Calculated properties

compound, space group, system, method, remark, theoretical E_gap [eV], measured
CoPt₃Ni₂Si₃, "Imm2, orthorhombic", +0.5% uniaxial strain along [001], HSE06, -, 0.0, -
MnCu5Al, P4/mmm, -, HSE06, not the ground state, 0.0, -
Sr₂MnN₂O₈, "C2/m, monoclinic", -, PBEsol+DMFT, -, 4.7, -
Pb₄SnSeTe₄, "I4/mmm, tetragonal", -, LDA, -, 0.4, -
cadmium sulfide, "P4₂/mnm, tetragonal", -, PBEsol+D3(BJ), -, 1.4, "CdS (wurtzite, zincblende): band gap 2.42 eV (300 K, direct)"
Sc2W2BC2, P1, -0.8% biaxial strain in the (001) plane, HSE03, -, 0.0, -
bcc vanadium, -, -, HISS, -, 0.0, "band gap 0 eV (a metal, no gap)"
Cs₂Rb₂HgSb₂, "R3̄m, rhombohedral", -, HLE16, -, 1.7, -
HfTi2PdNi3As4, Pm, -, HSE06, -, 0.0, -
PdCoNi₂Si₈, "R3̄m, rhombohedral", at 6 GPa, PBEsol, -, 0.0, -
Hf₂VWC₄, "C2/m, monoclinic", on the lattice of Hf2NbWC4, LDA (VWN), -, 0.0, -
Hf3ZrO8, P-1, -, HSE06, -, 4.8, -